First-principles data

We ran HSE06 band edges on the r2SCAN+rVV10 line-up on the Pt(001)/P4mm-PbTiO3(001)/Pt(001) junction in short circuit (13 cation planes thick, ending in PbO, fcc Pt strained to fit the film, abrupt single-domain model) (remark: this method missed its lab check) and found that its electron SBH at the interface on the tail side of the polarization vector is 1.73 eV, its EC − EF at the interface that the polarisation points towards is 1.39 eV, its hole Schottky barrier height with polarization pointing away from the interface is 1.20 eV and its Schottky barrier for holes ΦBp (P toward the contact) is 1.55 eV.
We ran HSE06 band edges on the r2SCAN+rVV10 line-up on a shorted metal-ferroelectric-metal structure of Pca2_1 Hf0.5Zr0.5O2(001) with W(110) as top and bottom electrodes (8 cation layers thick, ordered alloy under +2% biaxial strain, bcc W strained to match the film, abrupt interfaces, single domain, polarization relative to cubic fluorite) (remark: this method missed its lab check) and found that its electron SBH at the interface on the tail side of the polarization vector is 1.96 eV, its EC − EF at the interface that the polarisation points towards is 2.30 eV, its hole Schottky barrier height with polarization pointing away from the interface is 3.75 eV and its Schottky barrier for holes ΦBp (P toward the contact) is 3.40 eV.
We ran spin-polarized r2SCAN+rVV10 on geometries relaxed without spin on a shorted capacitor of tetragonal (P4mm) BaTiO3 (001) between O-ended RuO2(110) electrodes (11 cation planes thick, ending in BaO, rutile RuO2 strained to fit the film, single domain) (remark: the same calculation in HSE06 missed its lab check; an interface reacted; sensitive to spin) and found that its electron SBH at the interface on the tail side of the polarization vector is 0.72 eV, its EC − EF at the interface that the polarisation points towards is 0.71 eV, its hole Schottky barrier height with polarization pointing away from the interface is 1.48 eV and its Schottky barrier for holes ΦBp (P toward the contact) is 1.50 eV.
When a shorted capacitor of polar (Pca21) Hf0.5Zr0.5O2 (111) between Co(0001) electrodes (6 cation planes thick, ordered alloy, hcp Co strained to fit the film, abrupt single-domain model, polarization counted from cubic fluorite) is calculated with HSE06 band edges on the r2SCAN+rVV10 line-up (remark: this method missed its lab check), the electron SBH at the interface on the tail side of the polarization vector is 1.97 eV, the EC − EF at the interface that the polarisation points towards is 1.96 eV, the hole Schottky barrier height with polarization pointing away from the interface is 3.78 eV and the Schottky barrier for holes ΦBp (P toward the contact) is 3.79 eV.
We ran PBEsol with a finer k-mesh on r2SCAN+rVV10 geometries on a shorted metal-ferroelectric-metal structure of Pca2_1 HfO2(001) with Pt(111) as top and bottom electrodes (film: 8 cation layers, single domain, electrodes: FCC Pt strained to film, interfaces: abrupt, polarization reference: cubic fluorite) (remark: the same calculation in HSE06 missed its lab check; the electrode is strained by up to 6.2%; an electrode reconstructed) and found that its electron SBH at the interface on the tail side of the polarization vector is 2.74 eV, its EC − EF at the interface that the polarisation points towards is 2.96 eV, its hole Schottky barrier height with polarization pointing away from the interface is 1.66 eV and its Schottky barrier for holes ΦBp (P toward the contact) is 1.44 eV.
We ran HSE06 band edges on the r2SCAN+rVV10 line-up on a parallel-plate capacitor of wurtzite-type AlN(0001) with both Ag(111) plates grounded (8-cation-layer film, fcc Ag electrodes strained to the film's lattice, monodomain, sharp interfaces) (remark: this method missed its lab check; the electrode is strained by up to 5.3%; an electrode reconstructed) and found that its electron SBH at the interface on the tail side of the polarization vector is 3.93 eV, its EC − EF at the interface that the polarisation points towards is 2.65 eV, its hole Schottky barrier height with polarization pointing away from the interface is 1.71 eV and its Schottky barrier for holes ΦBp (P toward the contact) is 2.99 eV.
When a short-circuited SrMoO3/PbZr0.5Ti0.5O3/SrMoO3 (001) capacitor with a tetragonal P4mm film and SrO-terminated electrodes (17 cation planes thick, ending in (Zr,Ti)O2, ordered alloy, cubic perovskite SrMoO3 strained to fit the film, abrupt single-domain model) is calculated with TASK on r2SCAN+rVV10 geometries (remark: the same calculation in HSE06 missed its lab check; carriers spilled into the film in r2SCAN+rVV10, so barriers and fields reflect a pinned band edge, not the interface), the electron SBH at the interface on the tail side of the polarization vector is 1.61 eV, the EC − EF at the interface that the polarisation points towards is -0.56 eV, the hole Schottky barrier height with polarization pointing away from the interface is 1.83 eV and the Schottky barrier for holes ΦBp (P toward the contact) is 4.00 eV.
We ran r2SCAN+rVV10 on a shorted capacitor of polar (Pca21) Hf0.5Zr0.5O2 (111) between Ru(0001) electrodes (6 cation planes thick, ordered alloy, hcp Ru strained to fit the film, abrupt single-domain model, polarization counted from cubic fluorite, with 1/2 O removed for each outermost cation at its top interface, polarized away from the top interface) (remark: the same calculation in HSE06 missed its lab check) and found that its electron SBH at the interface on the tail side of the polarization vector is 1.61 eV, its EC − EF at the interface that the polarisation points towards is 2.01 eV, its hole Schottky barrier height with polarization pointing away from the interface is 2.96 eV and its Schottky barrier for holes ΦBp (P toward the contact) is 2.56 eV.
When a shorted capacitor of wurtzite AlN (0001) between Mo(110) electrodes (6 cation planes thick, bcc Mo strained to fit the film, abrupt single-domain model) is calculated with PBEsol on r2SCAN+rVV10 geometries (remark: the same calculation in HSE06 missed its lab check; the film is so thin that its interfaces distort its middle), the electron SBH at the interface on the tail side of the polarization vector is 1.85 eV, the EC − EF at the interface that the polarisation points towards is 2.45 eV, the hole Schottky barrier height with polarization pointing away from the interface is 2.40 eV and the Schottky barrier for holes ΦBp (P toward the contact) is 1.79 eV.
We ran r2SCAN+rVV10 on a shorted metal-ferroelectric-metal structure of Pca2_1 Hf0.5Zr0.5O2(001) with Mo(110) as top and bottom electrodes (t = 8 cation layers, cation-ordered, Mo (bcc) strained to lattice-match the film, abrupt monodomain model, P = 0 for cubic fluorite, upper interface with Y on every outermost cation site and 1/2 V_O per site, P down (away from the upper interface)) (remark: the same calculation in HSE06 missed its lab check) and found that its electron SBH at the interface on the tail side of the polarization vector is 3.06 eV, its EC − EF at the interface that the polarisation points towards is 1.35 eV, its hole Schottky barrier height with polarization pointing away from the interface is 1.52 eV and its Schottky barrier for holes ΦBp (P toward the contact) is 3.23 eV.
When a shorted capacitor of wurtzite ZnO (0001) between Al(111) electrodes (8 cation planes thick, fcc Al strained to fit the film, single domain) is calculated with r2SCAN+rVV10 (remark: the same calculation in HSE06 missed its lab check; an electrode reconstructed; an interface reacted; sensitive to the k-mesh; carriers spilled into the film in r2SCAN+rVV10, so barriers and fields reflect a pinned band edge, not the interface), the electron SBH at the interface on the tail side of the polarization vector is -0.64 eV, the EC − EF at the interface that the polarisation points towards is -0.51 eV, the hole Schottky barrier height with polarization pointing away from the interface is 1.82 eV and the Schottky barrier for holes ΦBp (P toward the contact) is 1.70 eV.
When the Cu(001)/P4mm-PbZr0.5Ti0.5O3(001)/Cu(001) junction in short circuit (17 cation planes thick, ending in (Zr,Ti)O2, ordered alloy, fcc Cu strained to fit the film, abrupt single-domain model) is calculated with HSE06 band edges on the r2SCAN+rVV10 line-up (remark: this method missed its lab check), the electron SBH at the interface on the tail side of the polarization vector is 1.67 eV, the EC − EF at the interface that the polarisation points towards is 0.59 eV, the hole Schottky barrier height with polarization pointing away from the interface is 1.87 eV and the Schottky barrier for holes ΦBp (P toward the contact) is 2.95 eV.
When the Pt(001)/P4mm-BaTiO3(001)/Pt(001) junction in short circuit (17 cation-containing layers, TiO2 facing the electrodes, film at -3% equibiaxial strain, face-centred cubic Pt strained into registry with it, atomically abrupt, monodomain) is calculated with HSE06 band edges on the r2SCAN+rVV10 line-up (remark: this method missed its lab check; a band edge is near the Fermi level in r2SCAN+rVV10, so carriers may spill into the film), the electron SBH at the interface on the tail side of the polarization vector is 1.05 eV, the EC − EF at the interface that the polarisation points towards is 0.42 eV, the hole Schottky barrier height with polarization pointing away from the interface is 2.39 eV and the Schottky barrier for holes ΦBp (P toward the contact) is 3.01 eV.
When a short-circuited SrIrO3/PbTiO3/SrIrO3 (001) capacitor with a tetragonal P4mm film and IrO2-terminated electrodes (single-domain PbO-terminated slab, 17 cation layers thick, cubic perovskite SrIrO3 constrained to the slab's in-plane lattice, abrupt contacts) is calculated with spin-polarized r2SCAN+rVV10 on geometries relaxed without spin (remark: the same calculation in HSE06 missed its lab check; a band edge is near the Fermi level in r2SCAN+rVV10, so carriers may spill into the film), the electron SBH at the interface on the tail side of the polarization vector is 1.32 eV, the EC − EF at the interface that the polarisation points towards is 0.14 eV, the hole Schottky barrier height with polarization pointing away from the interface is 0.68 eV and the Schottky barrier for holes ΦBp (P toward the contact) is 1.85 eV.
When a shorted capacitor of wurtzite Al0.67Sc0.33N (0001) between Pt(111) electrodes (8 cation planes thick, ordered alloy with zigzag chains of the rarer cation, fcc Pt strained to fit the film, abrupt single-domain model, with 1/3 N added for each outermost cation at its top interface, polarized away from the top interface) is calculated with PBEsol on r2SCAN+rVV10 geometries (remark: the same calculation in HSE06 missed its lab check), the electron SBH at the interface on the tail side of the polarization vector is 1.90 eV, the EC − EF at the interface that the polarisation points towards is 1.80 eV, the hole Schottky barrier height with polarization pointing away from the interface is 0.90 eV and the Schottky barrier for holes ΦBp (P toward the contact) is 1.00 eV.
When the Al(001)/P4mm-KNbO3(001)/Al(001) junction in short circuit (17 cation planes thick, ending in NbO2, fcc Al strained to fit the film, abrupt single-domain model) is calculated with HSE06 band edges on the r2SCAN+rVV10 line-up (remark: this method missed its lab check; sensitive to the k-mesh; carriers spilled into the film in r2SCAN+rVV10, so barriers and fields reflect a pinned band edge, not the interface), the electron SBH at the interface on the tail side of the polarization vector is -0.13 eV, the EC − EF at the interface that the polarisation points towards is -0.11 eV, the hole Schottky barrier height with polarization pointing away from the interface is 3.04 eV and the Schottky barrier for holes ΦBp (P toward the contact) is 3.02 eV.
When the short-circuited Ru/wz-AlN/Ru heterostructure with all layers (0001)-oriented (10 cation planes thick, hcp Ru strained to fit the film, abrupt single-domain model) is calculated with LDA on r2SCAN+rVV10 geometries (remark: the same calculation in HSE06 missed its lab check; sensitive to the k-mesh), the electron SBH at the interface on the tail side of the polarization vector is 2.62 eV, the EC − EF at the interface that the polarisation points towards is 2.80 eV, the hole Schottky barrier height with polarization pointing away from the interface is 1.70 eV and the Schottky barrier for holes ΦBp (P toward the contact) is 1.52 eV.
We ran RPBE on r2SCAN+rVV10 geometries on a parallel-plate capacitor of wurtzite-type Zn0.67Mg0.33O(0001) with both Al(111) plates grounded (8 cation planes thick, ordered alloy with zigzag chains of the rarer cation, fcc Al strained to fit the film, single domain) (remark: the same calculation in HSE06 missed its lab check; an electrode reconstructed; an interface reacted; carriers spilled into the film in r2SCAN+rVV10, so barriers and fields reflect a pinned band edge, not the interface) and found that its electron SBH at the interface on the tail side of the polarization vector is -0.35 eV, its EC − EF at the interface that the polarisation points towards is -0.39 eV, its hole Schottky barrier height with polarization pointing away from the interface is 2.17 eV and its Schottky barrier for holes ΦBp (P toward the contact) is 2.22 eV.
When a TiC(001)/P4mm-KNbO3(001)/TiC(001) capacitor under short-circuit boundary conditions (17 cation planes thick, ending in NbO2, rock-salt TiC strained to fit the film, abrupt single-domain model) is calculated with PBEsol with a finer k-mesh on r2SCAN+rVV10 geometries (remark: the same calculation in HSE06 missed its lab check; the electrode is strained by up to 8.1%; sensitive to the k-mesh; carriers spilled into the film in r2SCAN+rVV10, so barriers and fields reflect a pinned band edge, not the interface), the electron SBH at the interface on the tail side of the polarization vector is -0.03 eV, the EC − EF at the interface that the polarisation points towards is -0.37 eV, the hole Schottky barrier height with polarization pointing away from the interface is 1.57 eV and the Schottky barrier for holes ΦBp (P toward the contact) is 1.92 eV.
We ran HSE06 band edges on the r2SCAN+rVV10 line-up on a short-circuited capacitor of tetragonal P42/nmc HfO2(100) with Ti-terminated TiN(111) electrodes (8 cation planes thick, clamped to the polar phase's lattice, pseudocubic indices, fourfold axis in the plane along the polar phase's long axis, rock-salt TiN strained to fit the film, abrupt single-domain model) (remark: this method missed its lab check) and found that its average electron Schottky barrier of the top and bottom interfaces is 1.20 eV and its average p-type Schottky barrier height of the two interfaces is 5.04 eV.
When a shorted capacitor of wurtzite Al0.67Sc0.33N (0001) on Ti-ended TiN(111) and under Ru(0001) (8 cation planes thick, ordered alloy with zigzag chains of the rarer cation, rock-salt TiN and hcp Ru strained to fit the film, abrupt single-domain model, polarized toward the top interface) is calculated with LDA on r2SCAN+rVV10 geometries (remark: the same calculation in HSE06 missed its lab check; the bottom electrode is strained by up to 5.6%), the electron SBH at the interface on the tail side of the polarization vector is 0.49 eV, the EC − EF at the interface that the polarisation points towards is 1.32 eV, the hole Schottky barrier height with polarization pointing away from the interface is 2.33 eV and the Schottky barrier for holes ΦBp (P toward the contact) is 1.51 eV.
We ran PBEsol with a finer k-mesh on r2SCAN+rVV10 geometries on a shorted capacitor of wurtzite AlN (0001) between Al(111) electrodes (8 cation planes thick, fcc Al strained to fit the film, abrupt single-domain model) (remark: the same calculation in HSE06 missed its lab check; an electrode reconstructed) and found that its electron SBH at the interface on the tail side of the polarization vector is 1.83 eV, its EC − EF at the interface that the polarisation points towards is 1.92 eV, its hole Schottky barrier height with polarization pointing away from the interface is 2.39 eV and its Schottky barrier for holes ΦBp (P toward the contact) is 2.31 eV.
When the Rh(001)/P4mm-PbTiO3(001)/Rh(001) junction in short circuit (17 cation planes thick, ending in TiO2, fcc Rh strained to fit the film, abrupt single-domain model) is calculated with LDA on r2SCAN+rVV10 geometries (remark: the same calculation in HSE06 missed its lab check; carriers spilled into the film in r2SCAN+rVV10, so barriers and fields reflect a pinned band edge, not the interface), the electron SBH at the interface on the tail side of the polarization vector is 0.45 eV, the EC − EF at the interface that the polarisation points towards is -0.33 eV, the hole Schottky barrier height with polarization pointing away from the interface is 1.13 eV and the Schottky barrier for holes ΦBp (P toward the contact) is 1.92 eV.
When a wurtzite-type Al0.67Sc0.33N(0001) capacitor with Ti-terminated TiN(111) electrodes at zero bias (ferroelectric: 8 cation layers, single domain, ordering: zigzag minority-cation chains, electrodes: rock-salt TiN strained to the ferroelectric, interfaces: abrupt) is calculated with r2SCAN+rVV10 (remark: the same calculation in HSE06 missed its lab check; the electrode is strained by up to 5.6%), the electron SBH at the interface on the tail side of the polarization vector is 0.74 eV, the EC − EF at the interface that the polarisation points towards is 1.78 eV, the hole Schottky barrier height with polarization pointing away from the interface is 2.66 eV and the Schottky barrier for holes ΦBp (P toward the contact) is 1.62 eV.